Calculated properties

With r2SCAN+rVV10, we obtain for the reaction [C6H5N]H* + MoO2Cl2 → [C6H5N]MoO2Cl* + HCl at a full inhibitor layer of aniline (bound by aniline → C6H6N* + H*; 1.4 per nm²), less one molecule per cell, on dried a-SiO2 with strained, exposed Si sites and 1.4 free OH/nm² (A = 1.45 nm² per cell) (remark: one patch of a glass that a learned potential made; the slab has a lower form) a H–Cl distance between the reacting atoms in the transition state of 1.44 Å, a Mo–N distance between the reacting atoms in the transition state of 2.08 Å, a N–H distance between the reacting atoms in the transition state of 1.47 Å and a Mo–Cl distance between the reacting atoms in the transition state of 3.07 Å.